Computed values

zinc-blende ZnSe, antimony incorporated on the selenium sublattice (SbSe), in the q = -1 charge state | r²SCAN | on-site force constant of Sb (in any direction): 12.1 eV/Å²
ZrHfO₄ (Pc), lanthanum–vacancy defect pair (LaHf–VO), ordered alloy, ground-state structure in each charge state | r²SCAN (remark: not checked against measurements) | relaxation volume (charge 0): 9.3 Å³
H₃PO₄-induced Si–O bond scission in Si(CH₃)(OH)₂–OSiH₃ (low-k OSG cluster model) in water, no extra explicit waters, [etchant] = 1 mol/L, direct path with no adduct formed | ωB97M-V/C-PCM//B3LYP-D4 (remark: this method missed its lab check) | Gibbs energy of the reactant complex relative to the separated reactants (25 °C): 8.8 kJ/mol | Gibbs energy of the transition state relative to the separated reactants (Si-O forms, Si-O breaks and H transfer, 25 °C): 97.1 kJ/mol | Gibbs energy of the product complex relative to the separated reactants (25 °C): 19.7 kJ/mol
the reaction Ir(cyclo[CCH2CH2CHCHCH2CH2CH])(MeCp)* → Ir(MeCp)* + cyclo[CCH2CH2CHCHCH2CH2CH]* on Ir(111) precovered with 3.7 N per nm², 1.61 nm² cell | r2SCAN+rVV10//rev-vdW-DF2 (remark: this method puts whole depositions too far uphill; an adsorbate's ring lies on the surface, and has nearly left its metal) | reaction energy (each species adsorbed separately): -0.34 eV
beta-Si₃N₄, hafnium–vacancy defect pair (HfSi–VN), most stable configuration of each charge state | HSE06 (remark: not checked against measurements) | relaxation volume (charge -1, Fermi level at the valence band top): 8.6 Å³ | relaxation volume (charge -1, Fermi level at the conduction band bottom): 6.4 Å³ | slope of the formation energy with tensile biaxial strain in the (001) plane (charge -1, Fermi level at the valence band top): -231 meV/% | slope of the formation energy with tensile strain under uniaxial stress along [100] (charge -1, Fermi level at the valence band top, minimum over orientations): -126 meV/% | slope of the formation energy with tensile strain under uniaxial stress along [100] (charge -1, Fermi level at the valence band top, maximum over orientations): -34 meV/%
amorphous mixed oxide of indium, gallium and zinc in the atomic proportions 1:1:4, O atom (bonded to 2 Ga and 2 Zn; 3.80 Å from the defect) at an O vacancy with one H 3.0 Å away (charge -1; as H on metal; the missing O was bonded to 1 In and 2 Zn; the metals nearest to the vacant site are In at 1.5 Å, Zn at 1.7 Å, Zn at 2.6 Å, Ga at 3.1 Å and Zn at 3.1 Å) | r²SCAN (remark: such values missed their lab check; a learned potential made the glass; metals trap two of the electrons, and in HSE06 such forms are almost never as stable as charge +1) | quadrupole coupling C_Q of ¹⁷O: -2.59 MHz | field-gradient asymmetry η: 0.55
gas-phase oxidative addition TaHCp2 + Si2H6 → TaH(SiH3)2Cp2 | r2SCAN-D4//ωB97X-D3(BJ) (remark: the same calculation in ωB97M-V missed its lab check on activation energies; spin-contaminated; strong spin-orbit coupling is left out) | activation enthalpy at 298 K (from separated reactants, singlet path): 28.1 kJ/mol
an extra Ag atom in hydrogenated amorphous silicon carbonitride (SiCN:H) with 39% H, charge 0, mean over cells | r²SCAN (remark: the glass is a bond-switching model) | Bader charge of Ag (at the transition state of migration): 0.06 e | net spin moment (at the transition state of migration): 1 μB | distance from Ag to its nearest atom (at the transition state of migration): 2.05 Å | strain energy of the glass (at the transition state of migration): 0.13 eV